## association complex formed by IrF₆ and Al(C₂H₅)₃ in the gas phase before they exchange ligands to yield Ir(C₂H₅)F₅ and Al(C₂H₅)₂F, quartet state
ωB97M-V//ωB97X-D3(BJ) results
remark: not checked against measurements; strong spin-orbit coupling is left out
enthalpy change from the free reactants at 298 K: -297.6 kJ mol⁻¹

## clean Rh(111) surface, surface Rh atom (bonded to 9 Rh, and to 2 C of the adsorbate; 0.2 Å above the adsorbate-free surface's top heavy atom) beside intact adsorbed hexafluoroacetylacetone (enol), surface coverage 1.01 nm⁻²
r²SCAN ΔSCF on r²SCAN+rVV10 geometries results
remark: its lab check passed, but had no case like this
Rh 3d5/2 core-level binding energy relative to E_F (calibrated against one experimental peak): 307.30 eV
binding energy offset of the rhodium 3d5/2 photoemission peak from the substrate's own peak: 0.08 eV
initial-state part of BE(Rh 3d5/2) − BE(substrate Rh 3d5/2): -0.24 eV
relaxation contribution to the Rh 3d5/2 chemical shift with respect to the substrate peak: 0.32 eV

## isolated Be⁰–O⁰ atom pair, state: lowest found, energy reference: free atoms
scalar-relativistic Hartree-Fock results
remark: not checked against measurements
pair potential V(r) at r = 1.2 Å: -1.388 eV

## Ru(CH2CHCHCH)(PhEt) adsorbed on Ru(10-11), PhEt: ethylbenzene
RPBE//rev-vdW-DF2 results
remark: the same calculation in rev-vdW-DF2 missed its lab check
E_f [reference phases: Ru(s), CH₄(g), H₂(g)]: 13.18 eV

## isolated Ar⁰–Ru⁰ atom pair, state: lowest found, energy reference: free atoms
scalar-relativistic ωB97M-V results
remark: not checked against measurements
pair potential V(r) at r = 0.6 Å: 822.6 eV
pair potential V(r) at r = 0.7 Å: 499.7 eV
pair potential V(r) at r = 0.8 Å: 302.7 eV
pair potential V(r) at r = 0.9 Å: 183.1 eV
pair potential V(r) at r = 1 Å: 114.4 eV
pair potential V(r) at r = 1.1 Å: 73.88 eV

## Si DB with Si_2O backbonding near the interface of Hf₀.₅Zr₀.₅O₂/SiO₂/Si(001), 0.5 Å into the Si from interface 4, the lower (001) face of Si against SiO2, total charge 0, reaction: Si• + H2 → Si-H + H
HSE results
remark: one path at one site in one model; the released atom ends up bonded, not free; this method missed its lab check
formation energy of the initial state from the neutral dangling bond and gas-phase H₂: -0.11 eV
energy of the transition state with respect to the neutral dangling bond plus free H₂: 0.93 eV
ΔE_FS vs. DB⁰ + H₂(g): -0.49 eV
asymptotic reaction energy (separated reactants to separated products): 0.89 eV

## gas-phase DEA pathway from C₃F₃ to the fragment anion CF⁻ and its neutral counterpart CF₂C, parent molecule: trifluoropropargyl radical
B2GP-PLYP-D3(BJ)//ωB97X-D3(BJ) results
remark: not checked against measurements
E_th (thermochemical, 0 K): 4.89 eV

## Pt₇Cu (Fm3̄m), monocrystalline, zero surface specularity, mean over crystallographic orientations
r²SCAN with spin–orbit coupling + a Boltzmann size-effect model results
remark: not checked against measurements; its bulk resistivity comes from a calculation that missed its lab check
ρ(295 K) of a square wire, w = h = 5 nm: 25.8 micro-ohm cm
ρ(295 K) of a square wire, w = h = 10 nm: 19.5 micro-ohm cm
ρ(295 K) of a square wire, w = h = 20 nm: 16.4 micro-ohm cm
ρ(295 K) of a square wire, w = h = 50 nm: 14.5 micro-ohm cm